6H-perovskite Ba₃LuRu₂O₉ by r2SCAN shifted to the HSE06 gap -> computed onset energy in excess of the band gap Eg 0.10 eV, optical absorption edge at 10 μm⁻¹ (direct transitions only) 1.86 eV, direct absorption coefficient at 589 nm 3.0 per μm, maximum theoretical PV efficiency for a 0.5-micrometer-thick absorber (direct absorption only) 26.8 %